DFT results

ordered GeS$_{0.375}$Se$_{0.375}$Te$_{0.25}$ (Cm, monoclinic)
functional: MS1
m$_e$*: 0.25 m₀

AgSnF$_6$ (P$\bar{1}$, triclinic), neutral native F interstitial (F$_\text{i}$), 32-atom supercell, elemental reference states
functional: BEEF-vdW
remark: doubtful: it includes the strain energy of another functional's geometry
defect formation enthalpy ΔH$_f$: 0.81 eV

ordered Ga$_{0.2}$Al$_{0.8}$N (Cm, monoclinic), neutral Al-site vacancy (VAl) (site 3 of 4), 50-atom supercell, elemental reference states
functional: DFT-r2SCAN
defect formation enthalpy ΔH$_f$: 9.41 eV

ordered In$_{0.4}$Al$_{0.6}$P$_{0.6}$As$_{0.4}$ (Imm2, orthorhombic), Zn atom occupying an Al lattice site (ZnAl) (site 2 of 3), sublattice concentration 1/15
functional: MACE-MPA-0 (machine-learned potential)
energy of substitution: 0.73 eV

Ta2GaC MAX phase (P63/mmc), Ag substituting for Ta, 1 in 16
functional: rev-vdW-DF2
DOS near E$_F$ (about ±0.4 eV): 0.358 states/eV per atom

HgGeF$_6$ (R$\bar{3}$, rhombohedral), Ag atom occupying a Hg lattice site (AgHg), sublattice concentration 1/4
functional: r²SCAN+D3(BJ)-ATM
energy of substitution: 1.42 eV

Pd$_6$AuSb$_2$(010) (C2/m, monoclinic), 4.1 Å thick film
functional: DFT-HSE06
computed energy gap: 0.00 eV

Ca$_3$SiO$_5$ (P6$_3$mc, hexagonal), neutral Si-site vacancy (VSi), periodic cell with 36 atoms
functional: DFT-r2SCAN
remark: doubtful: the cell isn't fully relaxed
computed largest gap near E$_F$: 2.444 eV
computed occupied-unoccupied gap: 0.542 eV